1. gallium nitride, Ga-site Mg (MgGa), charge 0, spin 1/2, about C1 symmetry, nucleus: Ga with 4 N at 1.91 to 1.96 Å, 1.91 Å from the atom with the most spin, mean of 2 alike, the lower in isotropic coupling's size of 2 such: r2SCAN on HSE06 geometries (remark: may not be the lowest state of this charge; the cell is far too small for this state; the isotropic part lacks core polarization; in a test radical the isotropic part was over 25% off the all-electron value) Fermi contact term for ⁶⁹Ga -23.3 MHz, dipolar hyperfine coupling T(⁶⁹Ga) (A∥ = A_iso + 2T) -0.72 MHz
2. rutile TiO2, (111) film at +1% biaxial strain, space group C2/c: DD-PBE0 on r2SCAN+rVV10 geometries (remark: not checked against measurements; its symmetry isn't settled) calculated Eg 3.0 eV
3. CCHCCHC/Rh(111): rev-vdW-DF2 (remark: this method missed its lab check) E_f (vs. CH4(g), H2(g)) 5.83 eV
4. a-InGaZnO4 at a low density of 5.53 g/cm³, O atom (bonded to 1 In, 1 Ga and 2 Zn at 1.82 to 2.47 Å), non-defective cell, melt-quench realization 1: HSE06 on r2SCAN geometries (remark: such values missed their lab check; a learned potential made the glass; the sign means little, as η is near 1) ¹⁷O quadrupolar coupling constant C_Q -2.74 MHz
5. gaseous tfac, name: the neutral radical of the trifluoroacetylacetonato ligand: ωB97M-V//ωB97X-D3(BJ) O 2p contribution to the orbital from which the electron is removed in vertical ionisation 76 %, C 2p contribution to the orbital from which the electron is removed in vertical ionisation 17 %, RMS radius of the orbital vacated by vertical ionization 1.4 Å
6. gas-phase reaction BMe2(OtBu) → BMe2 + OtBu: CCSD(T)//PBE0-D3(BJ) (remark: not checked against measurements) bond-breaking enthalpy at 298 K 568.4 kJ/mol
7. the Σ53 (6-41)[11-2] symmetric tilt grain boundary in CsCl-type IrAl: GGA-PBEsol (remark: not checked against measurements) specific grain boundary energy 1.579 J m⁻²
8. O vacancy that has trapped two H in amorphous Ga–Zn oxide of composition Ga:Zn = 5:1, site average: DD-PBE0 + transition-state theory with r2SCAN prefactors (remark: a learned potential made the glass; not checked against measurements) common logarithm of the lowest-barrier rate per second for two H on metal sites combining into H2, q = 0, 100 °C -7.0, common logarithm of the lowest-barrier rate per second for two H on metal sites combining into H2, q = 0, 250 °C -1.3, common logarithm of the lowest-barrier rate per second for two H on metal sites combining into H2, q = 0, 400 °C 1.9